First-principles data

Ta3Mo [Cmcm] was studied in PBEsol, where its density of states within about 0.2 eV of the Fermi energy equals 1.010 states/eV per atom.

Within optPBE-vdW, Pb2ZnSnSe4 [P2/m] is found to have a density of states within about 0.2 eV of the Fermi energy of 0.069 states/eV per atom.

Within vdW-DF-cx, PbGeSi [C2/m, No. 12] is found to have a density of states within about 0.2 eV of the Fermi energy of 0.117 states/eV per atom.

Within r²SCAN+rVV10, Ni4AuGa3 [P4/mmm] is found to have a density of states within about 0.2 eV of the Fermi energy of 0.545 states/eV per atom.